Computed values

With HSE06, we obtain for a (110) slab of LaYAgZn in #99 (7.7 Å film) (remark: doubtful) a density of states within about 0.2 eV of the Fermi level of 0.726 states/eV per atom.
With HSE06, we obtain for a (110) slab of NiCu<sub>4</sub> in #87 (11.9 Å film) a density of states within about 0.2 eV of the Fermi level of 0.277 states/eV per atom.